compound; symmetry; system; method; remark; result; experiment
HgZn4Te5; Cm; neutral Zn vacancy (site 4 of 4), 30-atom cell; vdW-DF; -; theoretical gap between filled and empty levels 0.000 eV; -
SrCa2MgPb2; Pmn2_1, no. 31; Ga_Pb (7-fold site), 12.5% Ga-doped; PBEsol; -; theoretical gap between filled and empty levels 0.000 eV; -
B2NP (11-20) surface; R3m, no. 160; 8.7 Å thin film; r2SCAN; -; electron affinity 4.46 eV; -
ScInN2; R-3m, no. 166; -; PET-OMAD-S (machine-learned potential); -; volume 11.8 Å³/atom; -
Ba2MgInGe2; Pmm2, no. 25; -; PBEsol; -; "lattice constant a 4.608 Å; lattice constant b 4.951 Å; lattice constant c 7.967 Å"; -
Na2LiTe3; Cmcm, no. 63; -; PET-MAD-S 1.6 (machine-learned potential); -; volume 29.7 Å³/atom; -
Ga2AlP3; I-4m2; (100) surface, 7.7 Å film; HSE06@PBE; -; theoretical band gap 2.00 eV; -
hexagonal diamond Si (11-20) surface; P6_3/mmc, no. 194; H-passivated thin film, t = 7.7 Å; PBEsol; -; ionization energy 4.89 eV; -
In2GaAlO6; R3, no. 146; neutral In_Al, 40-atom cell, μ_i = μ_i(pure element); r2SCAN; doubtful: it includes the strain energy of another functional's geometry; formation energy 4.37 eV; -
Ge3N4; I-43d, no. 220; neutral v_Ge, 28 atoms per supercell; rev-vdW-DF2; -; "net spin moment of the cell 4.001 μB; largest spin moment on one atom 0.474 μB"; -
antifluorite Li2S (110) surface; -; 8.1 Å thin film; r2SCAN; -; ionization energy 5.64 eV; -
TiMoN2 (11-20) surface; P-6m2, no. 187; 8.5 Å thin film; PBEsol; -; density of states within about 0.2 eV of the Fermi level 0.523 states/eV per atom; -
Ni6AlBi; Pmm2, no. 25; -; AM05; -; density of states within about 0.4 eV of the Fermi level 0.833 states/eV per atom; -
WSi2; -; (001) film, about 8 Å thick, with Ge for the outermost Si; r2SCAN; -; work function 4.63 eV; -
Bi2OS2; -; isolated sheet; SCAN; -; ionization energy 5.53 eV; -
bcc Fe; Im-3m; -; PBE; -; "lattice constant a 2.831 Å; density 8.170 g/cm³; mean distance to the nearest neighbour 2.452 Å; shortest distance between two atoms 2.452 Å"; a = 2.93 Å (δ, bcc), density = 7.874 g/cm³ (alpha)
Rh3CuPd2; P-62m, no. 189; -; PET-OMat-S (machine-learned potential); -; volume 14.2 Å³/atom; -
L10 NiZn; -; neutral v_Zn, in the zinc-rich limit, using a cell of 32 atoms; r²SCAN+rVV10; doubtful: it includes the strain energy of another functional's geometry; formation energy 2.29 eV; -
Sc3C2F; P-3m1, no. 164; neutral v_C, 24 atoms per supercell; r2SCAN; -; "mean outward shift of the defect site's first shell of neighbours 0.076 Å; largest shift of a host atom 0.128 Å"; -
TaMoS4; C2/m, no. 12; -; PBE+D3(BJ); doubtful; density of states within about 0.4 eV of the Fermi level 0.426 states/eV per atom; -
orthorhombic BaCl2 (001) surface; -; 9.4 Å thin film; r2SCAN; -; electron affinity 1.16 eV; -
Mg2Sc; P63/mmc; neutral Ar interstitial, 24-atom cell; LAK; -; density of states within about 0.4 eV of the Fermi level 0.808 states/eV per atom; -
GdInN2; R-3m, no. 166; -; PBE; -; theoretical band gap 0.91 eV; -
hcp Re; P6_3/mmc, no. 194; Zn_Re, 1 in every 36 substituted; PBEsol; -; substitution energy 0.93 eV; -
WMo3S2Se6; P3m1, no. 156; neutral Se_i, 36 atoms per supercell; GFN1-xTB (tight binding); -; "theoretical widest gap near the Fermi level 0.240 eV; theoretical gap between filled and empty levels 0.240 eV"; -
face-centered cubic Ag; -; Au_Ag, 1 in every 27 substituted; optB88-vdW; doubtful; density of states within about 0.4 eV of the Fermi level 0.320 states/eV per atom; -
Nb4SiTe4; Pbam, no. 55; isolated sheet, 1 ML; PBE+D3(BJ); doubtful: the gap is so narrow that the bands may be crossed or inverted; theoretical band gap 0.06 eV; -
Al5P4As; R3m; (11-20) surface, 7.9 Å film; PBE; -; surface energy 0.83 J/m2; -
MnP-type PtSi (100) surface; -; 11.2 Å thin film; PW91; -; density of states within about 0.2 eV of the Fermi level 0.279 states/eV per atom; -
SrMg2As2; P-3m1; Sb substituting for Mg, under -3% of biaxial strain in the (0001) plane (on the ordered crystal's own axes), 1 in 12; PBEsol; doubtful: the moment doesn't fit the electron count, so bands are partly filled on this k-mesh; "theoretical widest gap near the Fermi level 0.284 eV; theoretical gap between filled and empty levels 0.000 eV"; -
HfNbCN (11-20) surface; R3m, no. 160; 6.3 Å thin film; PBEsol; -; "mean distance to the nearest neighbour 2.111 Å; distance between the film's outermost nuclei 4.761 Å; shortest distance between two atoms 2.063 Å"; -
WMo3S4Se4; Cm, no. 8; molybdenum-site vanadium (site 3 of 3), 8.33% V-doped; LDA; doubtful; "net spin moment of the cell 0.016 μB; largest spin moment on one atom 0.002 μB"; -